First-principles data

Calculations on Ta5Se8 (space group Pmma) with r²SCAN+rVV10 yield a bulk modulus of 91 GPa.

Calculations on SrAcGaTiO6 (space group F-43m) with r2SCAN yield a bulk modulus of 189 GPa.

With r2SCAN, we obtain for Ca3N2 (space group C2/m) a bulk modulus of 75 GPa.

With r2SCAN, we obtain for Sr2Nb2O7 (space group Cmc2_1) a bulk modulus of 110 GPa.

Calculations on Hf3Zr2NbN6 (space group C2/m) with r2SCAN yield a bulk modulus of 277 GPa.

Calculations on Pt2HfO6 (space group P4_2/mnm) with r2SCAN yield a bulk modulus of 246 GPa.

Calculations on Ru3Rh (space group R-3m) with r2SCAN yield a bulk modulus of 321 GPa.

Calculations on Ba3MgTe2S3 (space group P6_3/m) with r²SCAN+rVV10 yield a bulk modulus of 31 GPa.

With r2SCAN, we obtain for FeNi2B3 (space group Cmcm) a bulk modulus of 264 GPa.

Calculations on Bi2SeS2 (space group R3m) with r2SCAN yield a bulk modulus of 24 GPa.

With r²SCAN+rVV10, we obtain for Cd2In6Sn2AsP9 (space group P2) a bulk modulus of 68 GPa.

With r²SCAN+D4, we obtain for Ta5C4S2 (space group R-3m) a bulk modulus of 114 GPa.

Calculations on Zn2AsSe (space group P-4m2) with r2SCAN yield a bulk modulus of 63 GPa.

With r²SCAN+rVV10, we obtain for KAl3SnP4 (space group P3m1) a bulk modulus of 57 GPa.

With r²SCAN+rVV10, we obtain for MgIn2Te4 (space group I-4) a bulk modulus of 28 GPa.

With r²SCAN+rVV10, we obtain for Na2InAlSn4 (space group P2_1) a bulk modulus of 41 GPa.

Calculations on Lu4Sc9Si2S11 (space group P-1) with r2SCAN yield a bulk modulus of 97 GPa.

With r2SCAN, we obtain for Bi2Se2S (space group R-3m) a bulk modulus of 23 GPa.

Calculations on K2AgAu (space group Pmma) with r²SCAN+rVV10 yield a bulk modulus of 17 GPa.

Calculations on Li3MgPd2H12 (space group P-4m2) with r2SCAN yield a bulk modulus of 42 GPa.

With r2SCAN, we obtain for Te9S (space group P3_121) a bulk modulus of 15 GPa.

With PBEsol, we obtain for SrInSn4 (space group Cmmm) a bulk modulus of 42 GPa.

Calculations on HfSn2S4 (space group Pnma) with r²SCAN+rVV10 yield a bulk modulus of 36 GPa.

With r²SCAN+rVV10, we obtain for CsLaCd2Te2S2 (space group R-3m) a bulk modulus of 39 GPa.